DFT results

* SrCa4Si2 (Pnma): r2SCAN calculated E_gap 0.00 eV